Computed values

formula  system  theory  remark  result
Pca2₁ Hf0.75Zr0.25O2 with 12.5% Y on cation sites, compensated by vacancies on 3.12% of O sites  no applied stress, one SQS realization with cell contents Hf21Zr7Y4O62  HSE06  not checked against measurements  unit-cell parameter a 5.261 Å; cell parameter b 5.078 Å; unit-cell edge c 5.126 Å
wurtzite AlN with In on 8.33% of the cation sites and Gd on 8.33% of the cation sites  stress-free, one quasi-random Al40In4Gd4N48 cell  LDA  not checked against measurements  unit-cell parameter a 3.180 Å; unit-cell edge c 5.070 Å
perovskite-phase SrZrO3 with 2 interstitial hydrogen and 1 strontium vacancy for every 8 formula units  unstressed, most stable arrangement identified, Pm space group, pseudo-cubic notation with a ≤ b ≤ c  LDA  not checked against measurements  cell parameter a 4.020 Å; unit-cell edge length b 4.064 Å; cell parameter along the c axis 4.082 Å; cell volume per formula unit 66.67 Å^3; mean interoctahedral B–X–B bond angle 153.7 degrees; max. cell-angle deviation from 90° 0.5 degrees
rutile TiO2 with 1 Y for Ti and 1 Cl for O in 16 formula units  lowest arrangement found, stress-free, space group Cm, the ideal rutile cell's axes a ≤ b  r2SCAN+rVV10  not checked against measurements; the rutile cell can't hold a distortion that may lower it  cell parameter a 4.675 Å; unit-cell edge length b 4.675 Å; cell parameter along the c axis 3.003 Å; cell volume per formula unit 32.77 Å^3; max. cell-angle deviation from 90° 2.9 degrees
Pca2₁ Hf0.5Zr0.5O2 with 6.25% Pr on cation sites, compensated by vacancies on 1.56% of O sites  no applied stress, one SQS realization with cell contents Hf15Zr15Pr2O63  r²SCAN  not checked against measurements  unit-cell parameter a 5.294 Å; cell parameter b 5.076 Å; unit-cell edge c 5.118 Å
AlN in the flat-layer P6_3/mmc-type hexagonal structure (planarity imposed), with Ca on 8.33% and Ti on 8.33% of cation sites  lattice-matched in plane to wurtzite (0001), biaxially strained by -3%, one SQS supercell (Al40Ca4Ti4N48)  PBEsol  not checked against measurements  unit-cell parameter a 3.092 Å; unit-cell edge c 4.659 Å
polar orthorhombic (Pca21) HfO2 with Gd on 12.5% of the cation sites and F on 6.25% of the anion sites  stress-free, one quasi-random Hf28Gd4O60F4 cell  PBEsol  not checked against measurements  unit-cell parameter a 5.265 Å; cell parameter b 5.073 Å; unit-cell edge c 5.109 Å
AlN in the flat-layer P6_3/mmc-type hexagonal structure (planarity imposed), with Sr on 4.17% and Si on 4.17% of cation sites  no applied stress, one SQS realization with cell contents Al44Sr2Si2N48  LDA  not checked against measurements  unit-cell parameter a 3.307 Å; unit-cell edge c 4.166 Å
Be+Ti co-substituted rocksalt AlN (cation-site fractions: 8.33% Be, 8.33% Ti)  no applied stress, one SQS realization with cell contents Al40Be4Ti4N48  r²SCAN  not checked against measurements  unit-cell parameter a 4.052 Å
GaN in the flat-layer P6_3/mmc-type hexagonal structure (planarity imposed), with Ca on 16.7% and Si on 16.7% of cation sites  lattice-matched in plane to wurtzite (0001), biaxially strained by -2%, one SQS supercell (Ga32Ca8Si8N48)  r²SCAN  not checked against measurements  unit-cell parameter a 3.176 Å; unit-cell edge c 5.826 Å
a (001) superlattice of anatase TiO2 and SiO2  5 and 1 cation planes in turn, stress-free, space group I-4m2, the ideal anatase cell's axes a ≤ b  PBEsol  not checked against measurements; functionals give different space groups  cell parameter a 3.704 Å; unit-cell edge length b 3.704 Å; cell parameter along the c axis 9.581 Å; cell volume per formula unit 32.86 Å^3
anatase TiO2 with 1 In for Ti and 1 Ta for Ti in 16 formula units  lowest arrangement found, stress-free, space group Pm, the ideal anatase cell's axes a ≤ b  r2SCAN+rVV10  not checked against measurements  cell parameter a 3.790 Å; unit-cell edge length b 3.800 Å; cell parameter along the c axis 9.684 Å; cell volume per formula unit 34.87 Å^3; max. cell-angle deviation from 90° 0.1 degrees